Computed values

formula  system  functional  remark  result
bare InP(110)  reaction H2Se(g) → SeH* + H* (dissociative adsorption; SeH goes to the In atom and H to the P atom) at two bonded surface atoms (bare In and bare P), cell cross-section 1.47 nm² parallel to the surface  transition-state theory on ωB97M-V//r²SCAN+rVV10  r2SCAN+rVV10 missed its lab check on barriers  lg(r/s⁻¹) per free surface site, gas → TS, 1 Torr, 400 °C 1.7; lg(r/s⁻¹) per free surface site, gas → TS, 1 Torr, 550 °C 1.9; lg(r/s⁻¹) per free surface site, gas → TS, 1 Torr, 700 °C 2.0; log10 of the rate constant in s⁻¹ from the adsorbed state at 400 °C 7.0; log10 of the rate constant in s⁻¹ from the adsorbed state at 550 °C 8.2; log10 of the rate constant in s⁻¹ from the adsorbed state at 700 °C 8.9
an O vacancy in amorphous In-Ti oxide (In:Ti = 5:1)  Fermi level at the conduction band minimum, against ½O2  HISS  a learned potential made the glass; not checked against measurements; single trapped electrons weren't searched, and may be lower in hybrids  site-to-site standard deviation of the formation energy in charge state +2 0.52 eV